DFT results

Sc2TiO5 [Cmcm, No. 63] | HSE06+BSE | Eb^exc of the direct-exciton ground state 0.903 eV | EX (lowest bright state) 4.104 eV | BSE refractive index at 589 nm 2.189
Mg2Cd4S5Se [Cm, No. 8], neutral interstitial Mg (Mg_i), 36 atoms per supercell | r2SCAN+rVV10 (remark: doubtful) | net μ_spin per cell 0.209 Bohr magnetons | maximum atom-resolved spin moment 0.061 Bohr magnetons
MgNbCo2, slab model of the (110) surface, slab thickness of about 11 Å | HSEsol | DOS near EF (about ±0.2 eV) 0.438 states/eV per atom | electron spin polarization in an energy window around EF 4.00 % | maximum atom-resolved spin moment 1.641 Bohr magnetons
KRh2P2(1 0 0) surface [I4/mmm, No. 139], t_film = 3.9 Å | WC | DOS near EF (about ±0.2 eV) 0.884 states/eV per atom
Zr4AuAg [P4/mmm], (110) surface, 9.2 Å film | r2SCAN | work function 3.77 eV
Mg8S6TeSe [I-42m, No. 121] | PBEsol | extinction coefficient at 193 nm 1.698 | static refractive index n(0) averaged over directions 2.110 | birefringence (ne − no) 0.001
Sc4TeSe3 [Pmmm, No. 47], neutral Sc monovacancy (VSc) (site 3 of 3), 32-atom cell, chemical potentials of the pure elements | HSE06 (remark: doubtful: it includes the strain energy of another functional's geometry) | E_f -0.08 eV
Ba3Cr2S6 [R-3c], neutral Cr vacancy (site 2 of 2), 44-atom cell | PBEsol+DMFT (remark: not the ground state) | maximum PM-phase persistent d-shell moment 3.120 Bohr magnetons | largest equal-time local magnetic moment of any d shell 3.343 Bohr magnetons